{"compound": "TiNi4Ir", "space_group": "C2/m", "method": "r2SCAN meta-GGA", "electric field gradient (EFG) V_zz at iridium nuclei [×10²¹ V/m²]": 10.4, "asymmetry parameter of the electric field gradient at Ir": 0.41}
{"compound": "V3Cr2Co", "space_group": "P4/mmm", "method": "r2SCAN meta-GGA", "elastic anisotropy index Aᵁ": 0.55}
{"compound": "MnGa2Al6", "space_group": "P-62m", "method": "r2SCAN meta-GGA", "Curie point T_c [K]": 737, "magnetic transition temperature from mean-field theory (MFT) [K]": 906, "Curie–Weiss temperature [K]": 906, "magnon bandwidth W [meV]": 313}
{"compound": "CoNi2PdN", "space_group": "P4/mmm", "method": "r2SCAN + spin-orbit coupling", "m_orb(Co) for M ∥ c [Bohr magnetons]": 0.083, "m_orb(Pd) for M ∥ c [Bohr magnetons]": 0.026, "m_orb(Co) for M ∥ a [Bohr magnetons]": 0.050}
{"compound": "Mg2SiO4", "space_group": "P-3m1", "system": "interstitial Mg, in the growth that favours it most", "method": "r2SCAN with HSE06 band edges", "remark": "further charges may be stable", "defect formation energy of the +2 charge state for E_F at the valence band edge [eV]": -6.07}
{"compound": "Sc2Mn3Ir", "space_group": "C2/m", "method": "r2SCAN meta-GGA", "C46 [GPa]": 14.1}
{"compound": "Pu2Pt", "space_group": "Pnma", "method": "r2SCAN meta-GGA", "electric field gradient (EFG) V_zz at platinum nuclei [×10²¹ V/m²]": -11.7, "asymmetry parameter of the electric field gradient at Pt": 0.33}
{"compound": "GeAs4Te7", "space_group": "P-3m1", "system": "free carriers (electrons)", "method": "r2SCAN + spin-orbit coupling", "remark": "The undoped crystal's own electrons and holes change the coefficient by 10 μV/K or more up to 10¹⁸ per cm³ at 300 K, up to 10¹⁹ at 600 K and up to 10²⁰ at 900 K, and the second set's often at heavier doping and lower temperature too. Those values, of which some even have their sign reversed, hang on the gap, and on giving electrons and holes the same relaxation time. r2SCAN usually makes a gap too narrow", "thermoelectric power at 300 K and a carrier density of 1e+19 cm⁻³ [μV K⁻¹]": -170, "thermoelectric power at 300 K and a carrier density of 1e+21 cm⁻³ [μV K⁻¹]": -39}
{"compound": "MnCo2NiGa4", "space_group": "R-3m", "method": "r2SCAN meta-GGA", "Curie point T_c [K]": 386, "magnon bandwidth W [meV]": 552, "magnon stiffness [meV Å²]": 298, "magnetic exchange stiffness (A_ex) [pJ/m]": 6.8}
{"compound": "NaCoPO4", "space_group": "P2_1/c", "system": "at 300 K", "method": "r2SCAN+U", "phononic part of the thermal conductivity for heat flow along the crystallographic a axis [W m-1 K-1]": 2.2, "lattice thermal conductivity along [010] [W m-1 K-1]": 2.3, "c-axis lattice thermal conductivity [W m-1 K-1]": 2.7}
{"compound": "monazite-type BiPO4", "system": "iron substitutional on bismuth, in the growth that favours it most", "method": "r2SCAN with HSE06 band edges", "defect formation energy of the +1 charge state for E_F at the valence band edge [eV]": 0.76, "defect formation energy of the 0 charge state for E_F at the valence band edge [eV]": 1.45}
{"compound": "Sr4Cu2O7", "space_group": "P2_1/c", "method": "r2SCAN + spin-orbit coupling", "remark": "The undoped crystal's own electrons and holes change the coefficient by 10 μV/K or more up to 10¹⁹ per cm³ at 900 K, and the second set's often at heavier doping and lower temperature too. Those values hang on the gap, and on giving electrons and holes the same relaxation time. r2SCAN usually makes a gap too narrow", "undoped electrical conductivity over relaxation time along the best-conducting direction at 600 K [×10¹⁸ per Ω m s]": 0.00046, "undoped electrical conductivity over relaxation time along the best-conducting direction at 900 K [×10¹⁸ per Ω m s]": 0.019, "electrical conductivity divided by relaxation time (undoped, second-best conducting axis, 900 K) [×10¹⁸ per Ω m s]": 0.0099}
{"compound": "Ba2P2TeO9", "space_group": "P-1", "system": "antisite tellurium on the barium sublattice, site 2i at 0.37 0.81 0.42, in the growth that favours it most", "method": "r2SCAN with HSE06 band edges", "defect formation energy of the +1 charge state for E_F at the valence band edge [eV]": -0.82}
{"compound": "IrNb3S8", "space_group": "C2/c", "system": "193Ir Mössbauer spectroscopy", "method": "r2SCAN+rVV10", "Ir quadrupole splitting [mm/s]": -0.77, "electric field gradient (EFG) V_zz at iridium nuclei [×10²¹ V/m²]": -4.97, "asymmetry parameter of the electric field gradient at Ir": 0.20}
{"compound": "Ba2MgC6O6N6", "space_group": "R-3", "system": "sulfur substitutional on nitrogen, in equilibrium with the phases into which the crystal would decompose", "method": "r2SCAN with HSE06 band edges", "remark": "further charges may be stable", "defect formation energy of the +1 charge state for E_F at the valence band edge [eV]": 0.11}
{"compound": "Ce2Ir3Cu", "space_group": "R-3m", "method": "r2SCAN meta-GGA", "electric field gradient (EFG) V_zz at iridium nuclei [×10²¹ V/m²]": 28.4, "asymmetry parameter of the electric field gradient at Ir": 0.75, "magnitude of C_Q(Ir) [MHz]": 560, "highest-frequency Ir NQR line [MHz]": 306}